Computed values

the rubidium thallium lutetium fluoride Rb2TlLuF6 [P2_1] was studied in hybrid DFT (HSE06), where its atomic volume equals 21 Å³/atom.